Computed values

Na$_2$Pt$_6$Tl$_5$ (P6/mmm, #191); r2SCAN; volume 20.1 Å³/atom
BaO$_4$Sb$_2$ (C2/c, #15); r2SCAN; calculated band gap 2.68 eV
BaSrCaBr6 (P312); optB88-vdW; formation energy -2.20 eV/atom
Cu$_3$O$_{13}$Si$_2$Te$_2$ (P$\bar{1}$, #2); r²SCAN+D4; density 3.86 g/cm³